First-principles data

According to r2SCAN, monoclinic B4N3P [Pm] has a d_avg (B site to first-shell neighbours) of 1.639 Å.